Simulation summary

Compound	Symmetry	Case	Method	Remark	⁹¹Zr dipolar hyperfine term T (A∥ = a_iso + 2T) [MHz]
monoclinic O2Zr	-	carbon at an interstitial site, charge -1, spin 1/2, about C1 symmetry, nucleus: Zr with 7 O at 2.05 to 2.34 Å and 1 C at 2.47 Å, 2.47 Å from the atom with the most spin	r2SCAN on HSE06 geometries	this charge is never the stable one; the isotropic part lacks core polarization; in a test radical the isotropic part was over 25% off the all-electron value	-4.60
HfO4Zr	Pc, monoclinic	vacancy on the hafnium sublattice, polar orthorhombic phase, Hf and Zr in alternate (001) planes, charge -1, spin 1/2, about C1 symmetry, nucleus: Zr with 7 O at 2.02 to 2.42 Å, 2.42 Å from the atom with the most spin	PBEsol on HSE06 geometries	the state is in doubt; the isotropic part lacks core polarization	-1.81
zircon-type O4SiZr	-	vacancy on the zirconium sublattice, charge +1, spin 1/2, about C1 symmetry, nucleus: Zr with 8 O at 2.09 to 2.30 Å, 4.21 Å from the atom with the most spin	r2SCAN on HSE06 geometries	the state is in doubt; the isotropic part lacks core polarization; in a test radical the isotropic part was over 25% off the all-electron value	-0.18